Computed values

formula, symmetry, case, method, remark, result
alpha-aluminum(III) oxide, R-3c, "Ge–Hf complex (Ge_Al–Hf_Al), charge 0, atom: Hf with 6 O at 2.04 to 2.12 Å and 1 Ge at 2.56 Å, part of the defect", PBEsol ΔSCF on r2SCAN geometries, "such values missed their lab check, which had only other elements; the frozen core may make Hf's shifts 10 to 20% too large", ΔE_B(Hf 4f) relative to Hf_Al (q = +1) -1.58 eV
clean Mo(110), -, "Ru atom (bonded to 6 C, and to 4 Mo of the surface) of intact adsorbed RuCp2, adsorbed at an areal density of 0.89/nm²", r2SCAN ΔSCF on r2SCAN+rVV10 geometries, "not checked against measurements; partly dissociated, with a bond stretched by over 18%; less sure for a transition metal in a compound", "core-level Ru 3d5/2 binding-energy shift (relative to Ru bonded to 10 C in gaseous RuCp2, after adding the adsorbate-free surface's work function) -1.37 eV; initial-state part of the Ru 3d5/2 shift (relative to Ru bonded to 10 C in gaseous RuCp2, after adding the adsorbate-free surface's work function) 1.77 eV; final-state (screening) part of the Ru 3d5/2 shift (relative to Ru bonded to 10 C in gaseous RuCp2, after adding the adsorbate-free surface's work function) -3.14 eV"
bare GaAs (110) substrate, -, "surface Ga atom (bonded to 2 As, and to O of the adsorbate; 0.5 Å below the adsorbate-free surface's top heavy atom) beside reacted H2O2 (split into H2O (on Ga) and O (on As and Ga)), adsorbed at an areal density of 0.74/nm²", r2SCAN ΔSCF on r2SCAN+rVV10 geometries, "its lab check passed, but had no case like this; other products may be lower", gallium 2p3/2 core-electron binding energy shift (ΔCEBE) from the same level in the substrate 0.49 eV; initial-state term of ΔE_B(Ga 2p3/2) relative to the substrate line 0.05 eV; Ga 2p3/2 final-state shift vs. the substrate line 0.44 eV
aluminium antimonide, F-43m, "Ta dopant on an Al site (Ta_Al), neutral defect with 2 unpaired electrons, concentration 1 × 10²⁰ cm⁻³", r2SCAN + T-matrix and Boltzmann transport, this method missed its lab check; leaves out scattering by the defect's spin or reorientation, "phonon thermal conductivity at 300 K with the defect's mass mismatch but unchanged force constants 26.5 W/(m·K); κ_L (300 K, defect IFC perturbation only) 37.3 W/(m·K)"
α-gallium mononitride, -, "Zn–vacancy complex (Zn_Ga–V_N), charge +1, spin 1/2, about Cs symmetry, nucleus: Ga with 4 N at 1.93 to 1.98 Å, 3.08 Å from the atom with the most spin, mean of 2 alike", HSE06, "this charge is never the stable one; rough, as it's sensitive to the k-mesh; the isotropic part lacks core polarization", ⁶⁹Ga principal hyperfine coupling constant (smallest in magnitude) 27.1 MHz; ⁶⁹Ga A-tensor eigenvalue of intermediate magnitude 27.5 MHz; principal value of A(⁶⁹Ga) with the greatest magnitude 32.8 MHz
TaC, Fm-3m, "Y migration by the vacancy mechanism, on Ta's site, paired with a vacancy of Ta", r2SCAN, not checked against measurements, "vacancy–solute binding energy, positive for attraction -0.05 eV"
ferroelectric orthorhombic (Pca2_1) Hf0.5Zr0.5O2(111) sandwiched between short-circuited Rh(111) electrodes, -, "6 cation planes thick, ordered alloy, fcc Rh strained to fit the film, abrupt single-domain model, polarization counted from cubic fluorite, with 1/2 N added for each outermost cation at its top interface, polarized toward the top interface", PBEsol on r2SCAN+rVV10 geometries, the same calculation in HSE06 missed its lab check, electron barrier Φ_e at the interface with negative bound polarization charge 1.82 eV; electron Schottky barrier height with polarization pointing toward the interface 2.02 eV; p-type SBH (polarization away from the interface) 2.22 eV; p-type SBH (polarization into the interface) 2.02 eV
α-cristobalite SiO2(101) slab with 4.9 single Si–OH groups per square nanometer of surface, -, "reaction O-GeCl3* + H2O → O-GeCl2(OH)* + HCl (co-reactant's ligand exchange; following O-H* + GeCl4 → O-GeCl3* + HCl; the grafted Ge is bonded to one O of the surface), simulation cell of area 1.63 nm²", HSE06-D3(BJ)//r2SCAN+rVV10 with a ωB97M-V cluster correction, r2SCAN+rVV10 missed its lab check on barriers, activation energy from the adsorbed state 1.01 eV; TS energy relative to isolated reactants 0.28 eV; reverse activation energy relative to the adsorbed products 0.63 eV
zinc-blende aluminium arsenide, -, "As-site vacancy (V_As), spin state with total moment 1 μB for defect charge 0 and 0 μB for defect charge -1", DD-r2SCAN, one charge is never the lowest (negative U); such values missed their lab check, emission linewidth at 0 K for electron capture by the 0 charge state 0.23 eV; free-to-bound emission linewidth at 0 K (hole capture in charge state -1) 0.22 eV
N on O's site near the interface of amorphous Al2O3 on β-Ga2O3(-201), -, 3.3 Å on the β-Ga2O3 side of interface 1, TASK, one site in one model; shallow levels aren't counted; a charge that is stable in HSE06 wasn't tried in r2SCAN, stable charge state q for E_F at valence-band maximum of β-Ga2O3 4 e; ground-state charge q at the n-type limit (E_F = CBM) of β-Ga2O3 -1 e
amorphous In-Ga oxide (In:Ga = 1:2), -, "O atom (of a hydroxyl; neighbours In at 2.13 Å (which has 6 O), In at 2.17 Å (6 O); H at 0.980 Å; 0.98 Å from the defect) at interstitial H (charge +1; as a hydroxyl; nearest metals Ga at 2.4 Å, In at 2.5 Å, Ga at 2.6 Å, In at 2.7 Å and Ga at 2.8 Å), 1 eV broadening, energy scale calibrated to ZnO's measured peak", r2SCAN with a full core hole, such values missed their lab check; a learned potential made the glass, O K-edge XANES onset energy at σ = 0.25 Mb 533.07 eV; center of mass of the O K-edge XAS spectrum between 528 and 548 eV 539.09 eV; location of the 1st of 2 maxima in the O K-edge absorption cross-section 536.0 eV; O K-edge XAS peak position (peak 2 of 2) 538.8 eV
M-phase (P21/c) Hf0.5Zr0.5O2 (111) film with 6 layers of metal ions and vacuum on both sides, -, "Hf and Zr in alternate planes, bare, doped with 1 La for Hf and 1 interstitial H per 49 Å² cell, dopants in the outermost cation layer", PBEsol on r2SCAN+rVV10 geometries, not checked against measurements, "solution energy E_sol referenced to h-La2O3, H2O and m-HfO2 -1.755 eV per La; doping-induced change in the vacuum level difference (dopant-side surface minus opposite surface) -0.96 eV"
"interfacial N dangling bond backed by three Ga, with F added, in SiO2 on the polar faces of GaN", -, "1.0 Å deep in GaN, interface 2, N-face (000-1) GaN/SiO2", HSE06, one site in one model; the passivant doesn't stay bonded at the defect; the defect moves or rebonds away from this site, "integrated spin density in charge state -2 0.00 Bohr magnetons; minimum bond length at the F atom (F–Si bond), charge state -2 1.789 Å; IAO charge on the fluorine atom (q = -2) -0.50 e"
gaseous Hdmpd, -, "name: 2,4-dimethyl-1,3-pentadiene", G0W0@ωB97X-D3(BJ)//ωB97X-D3(BJ), not checked against measurements, "binding energy of occupied level 13, counted from the highest, with levels of like energy grouped 22.0 eV; binding energy of occupied level 14, counted from the highest, with levels of like energy grouped 22.5 eV; binding energy of occupied level 15, counted from the highest, with levels of like energy grouped 24.7 eV; binding energy of occupied level 16, counted from the highest, with levels of like energy grouped 25.8 eV"
the reaction CH3OH* → CH3O* + H* on Ir(111) precovered with 2.5 Me-amd per nm², -, "1.61 nm² cell, Me-amd: N,N'-dimethylacetamidinate", harmonic transition-state theory on optB88-vdW//rev-vdW-DF2, the same calculation in rev-vdW-DF2 missed its lab check on clean surfaces' barriers; any barrier to entering the layer is left out, "common logarithm of the reaction probability per surface collision from the gas phase at 300 °C, layer blocking not included -2.4"
bilayer of MoSiGeN4 (N-Ge-N-Mo-N-Si-N from the bottom) on WSi2N4 sliding from AbBcBbA BaAcAaB to AbBcBbA CbBaBbC stacking, -, "atomic planes listed from the bottom, A/B/C for anions, layers strained to share one in-plane unit cell", optB86b-vdW, not checked against measurements, in-plane lattice constant 2.930 Å; change in the electrostatic potential step (top vacuum minus bottom vacuum) -88.5 mV; switchable out-of-plane polarization P_2D (half the absolute change in dipole per area) 0.392 pC/m; peak interlayer shear stress (out of AbBcBbA BaAcAaB stacking) 1033 MPa
Ga-Zn-O in the amorphous phase (Ga:Zn at. ratio 1:5), -, "Zn atom (bonded to 4 O at 1.91 to 2.16 Å), undefected host, quenched structure no. 3", r2SCAN, such values missed their lab check; a learned potential made the glass, ⁶⁷Zn quadrupolar coupling constant C_Q 20.9 MHz; electric field gradient asymmetry parameter 0.79
cubic Y2O3, Ia-3, "Ge on Y's site next to a vacancy of O, in its lowest form at each charge", DD-r2SCAN, its two charges lie on unlike sites or axes; not checked against measurements, "(3+/+) level relative to the valence band maximum 3.44 eV; pressure coefficient of ε(+3/+1) − E_V 2 meV/GPa; pressure dependence of the (+3/+1) level depth below E_C, d(E_C − E_T)/dP 27 meV/GPa"
clean (-111) facet of m-ZrO2, -, "etch step *OH + *OH → *O + H2O(g) (H2O forming from OH and a neighbouring OH; once the site has reacted with 2 HCl), cell area 1.33 nm²", ωB97M-V//r2SCAN+rVV10, not checked against measurements; a better way to the gas may need less, desorption energy of the gaseous reaction product 2.03 eV
InAl3P4, P-43m, "Gd dopant on an In site (Gd_In), ordered alloy, at the chemical-potential limit that minimizes the defect formation energy, μ_Gd = -2.93 eV and μ_In = 0 eV referenced to the elements", r2SCAN with HSE06 band edges, the guest's 4f shell is frozen; not checked against measurements, ΔE_f(q = 0) with the Fermi energy at the VBM 2.21 eV; formation energy with the Fermi level at midgap 2.21 eV
ZnSe (space group F-43m) doped with 3.4×10²⁰ cm⁻³ Br occupying 1.56% of the Se sublattice, -, "neutral dopants on a regular lattice, r2SCAN cell of the dopant-free crystal, SOC off", TASK on r2SCAN geometries, the same calculation in HSE06 missed its lab check, calculated doping-induced change in the separation of the host-like conduction and valence band edges -0.028 eV
aqueous [Y(C2HO4)(H2O)6]²⁺, -, "square antiprismatic, singlet, ligand bound by 2 carboxyl O, protonated at carboxyl O; ligand, in any protonation state: oxalate", B3LYP-D4/C-PCM with 12 explicit outer waters, -, mean yttrium–carboxyl oxygen bond length 2.458 Å; average Y–OH₂ bond length 2.400 Å; n_HB donated to outer-shell waters 12; number of HOH···solute hydrogen bonds from the outer waters 5
otherwise hydrogen-terminated Ge(001) 2x1 surface, -, "reaction F* + H* → HF(g) (recombinative desorption) at neighbouring atoms of two dimers in one row (Ge-F and Ge-H), surface supercell of 2.56 nm²", rev-vdW-DF2//r2SCAN+rVV10, r2SCAN+rVV10 missed its lab check on barriers, activation energy barrier (E_a) 1.57 eV; reverse activation energy from the adsorbed products 0.28 eV; overall energy barrier including desorption (largest rise from any state to a later one) 1.59 eV
indium gallium zinc oxide, P2/m, "Rh dopant on a Ga site (Rh_Ga), Ga and Zn ordered in rows, charge 0, spin 1, about Cs symmetry, nucleus: Ga with 5 O at 1.90 to 2.08 Å, 3.07 Å from the atom with the most spin", DD-PBE0 on HSE06 geometries, the isotropic part lacks core polarization, ⁶⁹Ga isotropic hyperfine coupling -9.93 MHz; dipolar hyperfine coupling T(⁶⁹Ga) (A∥ = A_iso + 2T) 0.46 MHz
m-HfO2(001)/a-SiO2 heterostructure, -, "interstitial H (charge -1; 0.4 Å into the monoclinic HfO2 from the interface; nearest its centre are H at 0.0 Å, Hf at 1.9 Å and Hf at 2.0 Å) in a stack", PBEsol on HSE06 geometries, atoms' shifts narrowly missed their lab check; one small model of the interface, "initial-state contribution to the defect-induced O 1s binding-energy shift ΔE_B of an individual atom 2.5 Å from the defect center (algebraically higher of 2 distinct shifts at that distance) -0.34 eV; initial-state Si 2p BE with the defect minus that without it, for one atom 2.6 Å from the defect center -0.40 eV; initial-state O 1s BE with the defect minus that without it, for one atom 2.7 Å from the defect center -0.44 eV; initial-state O 1s BE with the defect minus that without it, for one atom 3.0 Å from the defect center -0.37 eV; initial-state Si 2p BE with the defect minus that without it, for one atom 3.2 Å from the defect center -0.42 eV; initial-state O 1s BE with the defect minus that without it, for one atom 3.3 Å from the defect center -0.33 eV"
cubic zinc monoselenide, -, "H interstitial defect (H_i), spin state with total moment 0 μB for defect charge +1 and 1 μB for defect charge 0", DD-r2SCAN, a lower electronic state was found; one charge is never the lowest (negative U); one vibration describes it poorly; such values missed their lab check, "S_HR in charge state +1, from the geometry of charge state 0 120; effective vibrational energy ħΩ of the charge +1 state along the +1/0 configuration coordinate 23 meV; effective vibrational energy ħΩ of the charge 0 state along the +1/0 configuration coordinate 23 meV"
In-Ga-O in the amorphous phase (In:Ga at. ratio 1:1), -, "O atom (bonded to 1 In and 2 Ga; 3.94 Å from the defect) at interstitial H (charge -1; as H on metal; nearest metals Ga at 1.5 Å, Ga at 1.7 Å, Ga at 2.9 Å, In at 3.0 Å and In at 3.3 Å)", LAK on r2SCAN geometries, "such values missed their lab check; a learned potential made the glass; usually not the lowest form at this charge; the sign means little, as η is near 1", ¹⁷O QCC (C_Q) -5.17 MHz
ceria (CeO2), Fm-3m, C on O's site, DD-RSH-CAM, a charge may not be stable; r2SCAN misplaces the host's 4f levels, (4+/+) level relative to the valence band maximum 3.46 eV; (4+/+) level's depth below the conduction band minimum 1.67 eV
additional platinum atom in the amorphous Ru37Ta37N26 matrix, -, "relaxation started from the biggest holes in the network, averaged over sites", r2SCAN, a learned potential made the glass, Pt Bader charge at the local minimum -1.26 e; Bader volume of Pt at its equilibrium site 20.6 Å3; μ(Pt) at the equilibrium site 0 Bohr magnetons; equilibrium distance between Pt and the closest atom 2.49 Å
β-Si3N4(0001) with NH2 and NH coverages of 6.0 and 6.0 nm⁻², -, "band of the symmetric N-H stretch of weakly hydrogen-bonded NH2 bonded to Hf and Si (the higher in wavenumber of 2 such; one mode per cell) at the reacting site before the step N-HfCl(NH2)2* + NH3 → N-Hf(NH2)3* + HCl (earlier: HfCl4 binds at N-H and loses Cl as HCl, then NH3 replaces the grafted group's Cl with NH2, releasing HCl (twice)), simulation cell of 1.5 nm²", r2SCAN+rVV10, such values missed their lab check in r2SCAN+rVV10, harmonic vibrational frequency 3499 cm^-1; harmonic wavenumber with deuterium substituted for hydrogen 2530 cm^-1
In-Zn-O in the amorphous phase (In:Zn at. ratio 5:1), -, "O atom (bonded to 4 In; 3.55 Å from the defect) at an O vacancy (charge +2; the missing O was bonded to 3 In and 1 Zn; nearest metals In at 2.2 Å, In at 2.3 Å, Zn at 2.7 Å, In at 2.7 Å and In at 3.4 Å)", r2SCAN, "not checked against measurements; a learned potential made the glass; without the cell's charged background, about 0.2 eV higher per unit of positive charge; with the core hole its sign may differ", O 1s XPS binding energy shift (initial-state approximation) referenced to the mean of all O sites in the defect-free film 0.47 eV; initial-state O 1s core-level shift (CLS) from the same atom's binding energy in the pristine structure -0.22 eV
clean Pt(111), -, "ordered monolayer of the carboxylic acid C5H10O2 (R-COOH → RCOO* + ½ H2, R = butyl), 3.75 molecules/nm², 1 per cell", rev-vdW-DF2, this kind of calculation missed its lab check; such tilts were far too large, chain tilt angle from the surface normal 73 degrees